| crystal | space group | case | functional | remark | Seebeck coefficient α for a doping density of 1e+18/cm³ at 300 K [μV K⁻¹] | Seebeck coefficient α for a doping density of 1e+19/cm³ at 300 K [μV K⁻¹] | Seebeck coefficient α for a doping density of 1e+20/cm³ at 300 K [μV K⁻¹] | Seebeck coefficient α for a doping density of 1e+21/cm³ at 300 K [μV K⁻¹] |
|---|---|---|---|---|---|---|---|---|
| Zr3Pd4As4 | Pm | holes | r2SCAN+SOC | The undoped crystal's own electrons and holes change the coefficient by 10 μV/K or more up to 10²⁰ per cm³ at 300 K, up to 10²¹ at 600 K and up to 10²¹ at 900 K, and the second set's often at heavier doping and lower temperature too. Those values, of which some even have their sign reversed, hang on the overlap, and on giving electrons and holes the same relaxation time. r2SCAN can close a real gap. HSE06 gives these bands no gap | -3 | -3 | 1 | 27 |